Computed values

Q: What does DFT (r2SCAN) give for orthorhombic Al2IrCrO8 (Cmmm, no. 65)?
A: The ΔHf is -2.13 eV/atom.

Q: What does DFT (r2SCAN) give for pyrite-type NiP2 (remark: doubtful: the k-mesh, or the interpolation on it, may be too coarse)?
A: The G_Hill is 122.2 GPa, the polycrystalline Young's modulus (Hill) is 291.0 GPa, the C11 is 389.1 GPa, the C12 is 40.49 GPa and the C44 is 96.08 GPa.

Task: estimate the PBEsol+D3(BJ) result for monoclinic CH3I (P2_1/c, no. 14).
Answer: average volume per atom 14.3 Å^3/atom

Task: estimate the vdW-DF3-opt1 result for tetragonal ordered Ti4Mo0.5W0.5Rh3 (I4/mmm, no. 139).
Answer: electronic density of states near the Fermi level (within about 0.4 eV) 0.934 states/eV per atom

Task: estimate the DFT-PBEsol result for rhombohedral InScZnO4 (R3m, no. 160).
Answer: direction-averaged hole mass mh (harmonic mean) 1.905 mₑ

Q: What does TM give for tetragonal BeMgO2 (I-42d, no. 122)?
A: The computed minimum direct energy gap is 4.652 eV.

Q: What does MS0 give for cubic CrCd3 (Pm-3m, no. 221) (remark: not the ground state)?
A: The electronic density of states near the Fermi level (within about 0.2 eV) is 0.435 states/eV per atom, the mean Fermi velocity ⟨vF⟩ is 8.840 10⁵ m/s, the electron spin polarization in an energy window around EF is -3.58 % and the largest atomic spin magnetic moment is 3.888 μB.

Task: estimate the SCAN+rVV10 result for triclinic Cd3P2O8 (P-1, no. 2).
Answer: computed Eg 2.85 eV

Task: estimate the PET-MAD-S 1.6+D3(BJ) (machine-learned potential) result for monoclinic ordered RbNaAuSb0.5P0.5 (Pm, no. 6).
Answer: ΔHf -0.55 eV/atom

Task: estimate the PET-OMat-S (machine-learned potential) result for monoclinic Sc5SiSeS3 (Cm, no. 8) (biaxially strained by -3.6% in the (010) plane).
Answer: average volume per atom 17.8 Å^3/atom

Q: What does DFT (LDA) give for CrMnNi6 (P4/mmm)?
A: The net magnetization is 0.70 μB/atom.

Q: What does PET-OMAD-S (machine-learned potential) give for hexagonal BaPt3Cu2 (P6/mmm, no. 191)?
A: The lowest zone-center optical phonon frequency (negative if imaginary) is 68.66 cm-1.